First-principles data

formula  symmetry  system  theory  remark  Ea for diffusion at constant cv [eV]
Ni2Si  Pnma  Hf migration by the vacancy mechanism, on Ni's site, paired with a vacancy of Ni, axes b < a < c  r2SCAN  this method missed its lab check  1.53
ZrN (zirconium nitride)  Fm-3m  iridium diffusing by the vacancy mechanism, Zr-site substitutional–vacancy pair, vacancy also on the Zr site  optB86b-vdW on r2SCAN geometries  the same calculation in r2SCAN missed its lab check  2.50
RuSi (ruthenium monosilicide)  Pm-3m  tungsten diffusing by the vacancy mechanism, Ru-site substitutional–vacancy pair, vacancy also on the Ru site  RPBE on r2SCAN geometries  the same calculation in r2SCAN missed its lab check; may not be converged with the cell's size  3.45
TiAl3 (titanium trialuminide)  I4/mmm  beryllium diffusing by the vacancy mechanism, Al-site substitutional–vacancy pair, vacancy also on the Al site  RPBE on r2SCAN geometries  the same calculation in r2SCAN missed its lab check  1.01
NiSi2 (nickel disilicide)  Fm-3m  tungsten diffusing by the vacancy mechanism, Ni-site substitutional–vacancy pair, vacancy also on the Ni site  PBEsol on r2SCAN geometries  the same calculation in r2SCAN missed its lab check  3.17
NbC (niobium carbide)  Fm-3m  hafnium diffusing by the vacancy mechanism, Nb-site substitutional–vacancy pair, vacancy also on the Nb site  optB86b-vdW on r2SCAN geometries  the same calculation in r2SCAN missed its lab check  5.30
IrSi (iridium monosilicide)  Pnma  niobium diffusing by the vacancy mechanism, at an Ir lattice site with a paired Ir vacancy, cell axes ordered b < a < c  RPBE on r2SCAN geometries  the same calculation in r2SCAN missed its lab check; an upper bound  2.65
ZrB2 (zirconium diboride)  P6/mmm  cadmium diffusing by the vacancy mechanism, Zr-site substitutional–vacancy pair, vacancy also on the Zr site  optB86b-vdW on r2SCAN geometries  the same calculation in r2SCAN missed its lab check; may not be converged with the cell's size  5.04
HfC  Fm-3m  Si migration by the vacancy mechanism, on C's site, paired with a vacancy of C  r2SCAN  this method missed its lab check  3.01
ScAl  Pm-3m  Mo migration by the vacancy mechanism, starting from Mo on Sc's site and a vacancy of Sc, whose lowest pair has Mo moved to Al's site  RPBE on r2SCAN geometries  the same calculation in r2SCAN missed its lab check; the whole cell distorts, so it may depend on the cell's size  1.17
MoP (molybdenum phosphide)  P-6m2  germanium diffusing by the vacancy mechanism, P-site substitutional–vacancy pair, vacancy also on the P site  PBEsol on r2SCAN geometries  the same calculation in r2SCAN missed its lab check  1.88
NbB2 (niobium diboride)  P6/mmm  zirconium diffusing by the vacancy mechanism, Nb-site substitutional–vacancy pair, vacancy also on the Nb site  RPBE on r2SCAN geometries  the same calculation in r2SCAN missed its lab check  5.92
Ru2Al3  I4/mmm  Ca migration by the vacancy mechanism, on Ru's site, paired with a vacancy of Ru  optB86b-vdW on r2SCAN geometries  the same calculation in r2SCAN missed its lab check  2.23
Al3 Ni2  P-3m1  palladium diffusing by the vacancy mechanism, Al-site substitutional–vacancy pair, vacancy also on the Al site  optB86b-vdW on r2SCAN geometries  the same calculation in r2SCAN missed its lab check  0.86
HfN (hafnium nitride)  Fm-3m  chromium diffusing by the vacancy mechanism, Hf-site substitutional–vacancy pair, vacancy also on the Hf site  optB86b-vdW on r2SCAN geometries  the same calculation in r2SCAN missed its lab check  3.18
NbN (niobium nitride)  P-6m2  osmium diffusing by the vacancy mechanism, Nb-site substitutional–vacancy pair, vacancy also on the Nb site  r2SCAN  this method missed its lab check  2.13